Simulation summary

With a collision-limit estimate on CCSD(T)//PBE0-D3(BJ), we obtain for the gas-phase reaction [ScEt3]2 → 2 ScEt3 (remark: not checked against measurements) a log10 k_∞ (s⁻¹), upper bound, 200 °C of -3.6, a log10 k_∞ (s⁻¹), upper bound, 300 °C of 0.5 and a log10 k_∞ (s⁻¹), upper bound, 400 °C of 3.3. Calculations on the reaction O-H* + Hf(NEtMe)4 → O-Hf(NEtMe)3* + HNEtMe (Hf(NEtMe)4 = tetrakis(ethylmethylamido)hafnium) at a full inhibitor layer of acetic acid (bound by AcOH + OH* → C2H3O2* + H2O; 6.7 per nm²), less one molecule per cell, on amorphous HfO2 with 6.7 OH per nm² (1.19 nm² cell) with r2SCAN+rVV10 (remark: not checked against measurements; a surface atom is drawn up, over an unknown barrier; one patch of a glass that a learned potential made; the separated products may be too high) yield an energy of the separated products relative to the separated reactants of -0.94 eV. With ωB97M-V//ωB97X-D3(BJ), we obtain for the gas-phase dissociation Ti(NEtMe)4⁻ → Ti(NEtMe)3⁻ + NEtMe (remark: not checked against measurements) a dissociation energy D_0 of 3.66 eV. Calculations on the reaction AlMe3 → AlMe2* + Me* (AlMe3 = trimethylaluminium) at a full inhibitor layer of (dimethylamino)trimethylsilane (bound by SiMe3(NMe2) + H* → SiC3H9* + C2H7N; 2.7 per nm²) on amorphous Al2O3 with 7.2 OH/nm² (1.11 nm² of surface per supercell) with optB88-vdW//r2SCAN+rVV10 (remark: not checked against measurements; one patch of a glass that a learned potential made; the slab has a lower form) yield a ΔE, separated reactants → adsorbed products of 0.03 eV. With r2SCAN+rVV10, we obtain for wurtzite AlN with Mg on 8.33% of the cation sites and Hf on 8.33% of the cation sites ((0001) film at +1% biaxial strain, one quasi-random Al40Mg4Hf4N48 cell) a unit-cell volume per cation site of 22.03 Å3, a ratio of the c to the a lattice parameter of 1.548, a ⟨u⟩ of 0.3900 and an average in-plane stress (positive = tensile, negative = compressive) of 3.9 GPa. With ωB97M-V//r2SCAN+rVV10, we obtain for an inhibitor layer of pyridine (bound by pyridine + H* → C5H6N*) on amorphous TiO2 with 4.1 OH/nm² (1.46 nm² of surface per supercell) (remark: r2SCAN+rVV10 missed its lab check on layers' densities and losses; one more molecule would fit; one patch of a glass that a learned potential made) a saturation coverage, until sites run out or further molecules gain over 0.5 eV less than the first of 1.4 molecules per nm². Calculations on LiTaO3 (lithium tantalate) (R3c, No. 161) (structure type LiNbO3, equal biaxial tensile strain parallel to (10-10), stress-free along the normal) with DFT (r2SCAN) (remark: past the first instability in r2SCAN) yield a relative volume change at 6% biaxial strain of 9.7 %, a relative volume change at 8% biaxial strain of 13.3 %, a relative volume change at 9% biaxial strain of 15.0 % and a relative volume change at 10% biaxial strain of 16.8 %. Calculations on a Hf atom (in Cl3H2HfO3Ti; bonded to 3 O, and to 2 O of the surface) of the adsorbed product of the step Hf-O-H* + TiCl4 → Hf-O-TiCl3* + HCl (earlier: HfCl4 binds at O-H and loses Cl as HCl, then H2O replaces the grafted group's Cl with OH, releasing HCl (three times)) on OH-terminated α-cristobalite SiO2(101) bearing 4.9 single Si–OH groups per square nanometer (areal coverage of 0.61 per square nanometer) with PBEsol ΔSCF on r2SCAN+rVV10 geometries (remark: its lab check passed, but had no case like this; its calibration, in a metal, may not carry over; the product may have lower forms; less sure for a transition metal in a compound) yield an E_B(Hf 4f7/2) (adsorbate-free surface E_vac = 0, calibrated to one experimental line) of 22.77 eV. With ωB97M-V//ωB97X-D3(BJ), we obtain for the gas-phase ion-pair formation e⁻ + Ni(CO)2(CNMe) → Ni(CO)(CNMe)⁻ + CO⁺ + e⁻ (CNMe: methyl isocyanide) (remark: not checked against measurements; the double hybrid and the other functionals disagree) a thermochemical onset at 0 K of 15.16 eV. Calculations on CH3CNHCH2 on the (10-15) surface of ruthenium with r2SCAN+rVV10//rev-vdW-DF2 (remark: the same calculation in rev-vdW-DF2 missed its lab check) yield a formation energy E_f with respect to gaseous CH4, NH3 and H2 of 2.01 eV. Calculations on Be-doped rock-salt MgO (2 Be replacing Mg in 16 formula units) ((001)-oriented film, -2% biaxial epitaxial strain, one SQS supercell, P1 symmetry, a_pc ≤ b_pc) with DFT-PBEsol (remark: the same calculation in r2SCAN+rVV10 missed its lab check; r2SCAN+rVV10 missed a lab check of how strain shifts anatase's soft mode) yield an a-axis soft-mode frequency of 405 cm⁻¹, a soft TO mode frequency for E ∥ b of 386 cm⁻¹, a polar soft-mode frequency ω_SM along c of 366 cm⁻¹, a fraction of the a-axis ionic permittivity due to the soft mode of 0.11, a b-axis soft-mode contribution normalized to the b-axis ionic dielectric constant of 0.19 and a relative contribution of the soft mode to the lattice dielectric constant along c of 0.10. With rev-vdW-DF2, we obtain for HN(CH3)2* on tetragonal MoSi2(110) (Mo/Si termination) a shortest interfacial N–Mo bond, adsorbate N to surface Mo of 2.38 Å and a length of the C–N bond in the adsorbed state of 1.48 Å. With r2SCAN-D4//PBE0-D3(BJ), we obtain for the gas-phase reaction HfBr4 + HF → HfFBr3 + HBr a ΔH_rxn at 298 K of -27.5 kJ mol⁻¹. With HSE06 ΔSCF on r2SCAN+rVV10 geometries, we obtain for an O atom (in O2; bonded to O, and to N of the surface) of reacted O2 (split into O (on N) and O (on Si)) on a-Si3N4 with 4.3 NH2 sites and 4.3 NH sites per nm² of surface (areal coverage of 0.86 per square nanometer) (remark: its lab check passed, but had no case like this; one small patch, and a learned potential made the glass; the surface is metastable, as it has a lower form; other products may be lower; less sure, as electrons probably drifted into a level that the hole pulls down) an E_B(O 1s) (adsorbate-free surface E_vac = 0, calibrated to one experimental line) of 537.43 eV. With r2SCAN+rVV10, we obtain for monoclinic (P21/c) ZrO2 with Y on 12.5% of the cation sites and Mo on 6.25% of the cation sites (stress-free, one quasi-random Zr26Y4Mo2O64 cell) (remark: not checked against measurements) an average high-frequency dielectric constant ε_∞ of 5.02. With PBE0-D3(BJ)/SMD//B3LYP-D4, we obtain for the reaction of SiF3(CH3) with H2O2 in water to give SiF3(OCH3) and H2O (undissociated solutes at 1 mol L⁻¹ in pure water, no explicit solvent molecules) (remark: checked against only a few measurements) a reaction Gibbs energy Δ_rG at 25 °C of -300.3 kJ mol⁻¹.